Compound, Space group, System, measured, Theory, Remark, Result
Cd3SeTe2, Imm2, lattice fixed to that of Hg3SeTe2, -, Stillinger-Weber (force field), -, shear modulus (Hill average) 22.89 GPa; Young's modulus (Hill average) 58.89 GPa; Poisson's ratio (Hill average) 0.286; longitudinal speed of sound in a polycrystal 3.615 km/s; transverse speed of sound in a polycrystal 1.978 km/s; elastic Debye temperature 207.3 K
ZnTe, P6_422, -, "ZnTe (zincblende, F-43m): bulk modulus 51 GPa", Stillinger-Weber (force field), doubtful: it relaxed to a cell whose proportions differ from the given one's by over 8%, bulk modulus 66 GPa